With r2SCAN+D3(BJ), we obtain for BiSeCl [R3m] a volume of 30 Å^3/atom.
Calculations on CuZn2AlS4 [I-42m] with DFT (LDA) yield a volume of 18 Å^3/atom.
With EAM (force field), we obtain for PtNiCu2 [I4/mmm] a volume of 12 Å^3/atom.
Calculations on SrPdCl6 [R-3] with DFT-PBEsol yield a volume of 25 Å^3/atom.
With SOGGA, we obtain for Ti2CoAl3 [P4/mmm] a volume of 14 Å^3/atom.
With DFT-PBEsol, we obtain for CdBe3S3Se [Pmm2] (+1.5% uniaxial strain along [100]) a volume of 17 Å^3/atom.
With DFT-PBEsol, we obtain for Mg4SSeTe2 [R3m] a volume of 29 Å^3/atom.
With DFT-PBEsol, we obtain for Co2Ni2GeSi [P4mm] a volume of 11 Å^3/atom.
Calculations on CuSnBi [F-43m] (at 1.5 gigapascals) with DFT-PBEsol yield a volume of 23 Å^3/atom.
With DFT-PBEsol, we obtain for MgZn2CdS3Se [Cm] a volume of 22 Å^3/atom.
With SCAN+rVV10, we obtain for InGaAl2N4 [R3m] (-1.2% biaxial strain in the (0001) plane) a volume of 12 Å^3/atom.
Calculations on RbTl2NbSe4 [I-42m] (at 1 gigapascals) with r2SCANh yield a volume of 31 Å^3/atom.